First-principles data

Compound; Case; Functional; Remark; Result
H₂_ads + Cl_ads → HCl_ads + H_ads on silicon-terminated PtSi(011) (indexed with b < a < c); -; rev-vdW-DF2; -; "r‡(H–H), breaking bond 1.11 angstrom; H-Cl separation at the saddle point for the nascent bond 1.52 angstrom; ν_imag of the transition state (magnitude, slab frozen) 745 cm^-1; net charge on the adsorbate at the saddle point (Bader partitioning) -0.64 e; zero-point energy correction to the forward activation energy 0.00 eV"
surface reaction H₂(ad) → 2 H(ad) on Mo(110) with coadsorbed C₆H₆ (1.1 nm⁻²); 1.75 nm² of surface per periodic cell; rev-vdW-DF2; -; "r‡(H–H), breaking bond 1.04 angstrom; ν_imag of the transition state (magnitude, slab frozen) 720 cm^-1; net charge on the adsorbate at the saddle point (Bader partitioning) -0.33 e; zero-point energy correction to the forward activation energy -0.09 eV"
reaction H2* → 2 H* on Ru(0001) precovered with 1.9 dmbd per nm²; 1.59 nm² cell, dmbd: 2,3-dimethylbutadiene; rev-vdW-DF2; -; "r‡(H–H), breaking bond 1.06 angstrom; ν_imag of the transition state (magnitude, slab frozen) 473 cm^-1; net charge on the adsorbate at the saddle point (Bader partitioning) -0.14 e"
reaction H2* + Cl* → HCl* + H* on Si-terminated TiSi(210) (axes b < c < a); -; rev-vdW-DF2; -; "r‡(H–H), breaking bond 1.10 angstrom; H-Cl separation at the saddle point for the nascent bond 1.50 angstrom; ν_imag of the transition state (magnitude, slab frozen) 185 cm^-1; net charge on the adsorbate at the saddle point (Bader partitioning) -0.61 e; zero-point energy correction to the forward activation energy -0.10 eV"
H₂* → 2 H* on O-precovered Ir(111) (9.7 O/nm²); 1.03 nm² of surface per periodic cell; rev-vdW-DF2; "the barrier may be too high, as the path starts above the reactants' lowest state; a stray imaginary mode, so a lower structure may lie near; the layer rearranges into a higher form than its reference, and a lower one may exist; the search may have missed a lower arrangement of the layer; DFT didn't follow the whole path"; "r‡(H–H), breaking bond 0.76 angstrom; ν_imag of the transition state (magnitude, slab frozen) 179 cm^-1; net charge on the adsorbate at the saddle point (Bader partitioning) 0.04 e; zero-point energy correction to the forward activation energy -0.01 eV"
reaction H2* + F* → HF* + H* on Si-terminated C49-TiSi2(021) (axes a < c < b); -; rev-vdW-DF2; -; "r‡(H–H), breaking bond 0.85 angstrom; H-F separation at the saddle point for the nascent bond 1.43 angstrom; ν_imag of the transition state (magnitude, slab frozen) 451 cm^-1; net charge on the adsorbate at the saddle point (Bader partitioning) -0.72 e; zero-point energy correction to the forward activation energy 0.06 eV"
H₂* + I* → HI* + H* on an Si-terminated TaSi₂(101̄2) slab; -; rev-vdW-DF2; -; "r‡(H–H), breaking bond 1.48 angstrom; H-I separation at the saddle point for the nascent bond 1.71 angstrom; ν_imag of the transition state (magnitude, slab frozen) 324 cm^-1; net charge on the adsorbate at the saddle point (Bader partitioning) -0.61 e; zero-point energy correction to the forward activation energy 0.01 eV"
reaction of adsorbed H₂ with adsorbed Cl to give adsorbed HCl and adsorbed H on Rh(111) pre-covered with 4.0 Cl atoms per nm²; 1.01 nm² of surface per periodic cell; rev-vdW-DF2; "a stray imaginary mode, so a lower structure may lie near; DFT didn't follow the whole path"; "r‡(H–H), breaking bond 0.75 angstrom; H-Cl separation at the saddle point for the nascent bond 3.96 angstrom; ν_imag of the transition state (magnitude, slab frozen) 148 cm^-1; net charge on the adsorbate at the saddle point (Bader partitioning) -0.38 e; zero-point energy correction to the forward activation energy -0.08 eV"
reaction H2* → 2 H* on Si-terminated hexagonal MoSi2(10-11); -; rev-vdW-DF2; -; "r‡(H–H), breaking bond 0.98 angstrom; ν_imag of the transition state (magnitude, slab frozen) 968 cm^-1; net charge on the adsorbate at the saddle point (Bader partitioning) -0.35 e; zero-point energy correction to the forward activation energy -0.02 eV"
reaction H2* + Br* → HBr* + H* on N-terminated ε-TaN(10-11); -; rev-vdW-DF2; "the barrier may be too low, as DFT didn't follow the whole path; a reactant or product has no intact minimum"; "r‡(H–H), breaking bond 1.58 angstrom; H-Br separation at the saddle point for the nascent bond 1.89 angstrom; ν_imag of the transition state (magnitude, slab frozen) 417 cm^-1; net charge on the adsorbate at the saddle point (Bader partitioning) -0.20 e"
H₂* cracking to 2 atomic H* on a CoSi₂(110) slab with an Co/Si mixed termination; -; rev-vdW-DF2; -; "r‡(H–H), breaking bond 1.38 angstrom; ν_imag of the transition state (magnitude, slab frozen) 790 cm^-1; net charge on the adsorbate at the saddle point (Bader partitioning) -0.19 e; zero-point energy correction to the forward activation energy -0.10 eV"
surface reaction H₂* + Cl* → HCl* + H* on the Al/Ni-terminated NiAl(110) surface; -; rev-vdW-DF2; DFT didn't follow the whole path; "r‡(H–H), breaking bond 1.41 angstrom; H-Cl separation at the saddle point for the nascent bond 1.43 angstrom; ν_imag of the transition state (magnitude, slab frozen) 280 cm^-1; net charge on the adsorbate at the saddle point (Bader partitioning) -0.50 e; zero-point energy correction to the forward activation energy -0.04 eV"
H₂* + F* → HF* + H* on an Al-terminated Al₃Ta(110) slab; -; rev-vdW-DF2; -; "r‡(H–H), breaking bond 1.63 angstrom; H-F separation at the saddle point for the nascent bond 0.96 angstrom; ν_imag of the transition state (magnitude, slab frozen) 12 cm^-1; net charge on the adsorbate at the saddle point (Bader partitioning) -0.90 e; zero-point energy correction to the forward activation energy 0.07 eV"
H₂* + Cl* → HCl* + H* on an Al-terminated Al₃Ti(110) slab; -; rev-vdW-DF2; DFT didn't follow the whole path; "r‡(H–H), breaking bond 1.30 angstrom; H-Cl separation at the saddle point for the nascent bond 1.42 angstrom; ν_imag of the transition state (magnitude, slab frozen) 364 cm^-1; net charge on the adsorbate at the saddle point (Bader partitioning) -0.83 e; zero-point energy correction to the forward activation energy -0.03 eV"
dissociative splitting of H₂(ads) to 2 H(ads) over Si-terminated Mo₃Si (110); -; rev-vdW-DF2; -; "r‡(H–H), breaking bond 1.39 angstrom; ν_imag of the transition state (magnitude, slab frozen) 486 cm^-1; net charge on the adsorbate at the saddle point (Bader partitioning) -0.54 e; zero-point energy correction to the forward activation energy -0.10 eV"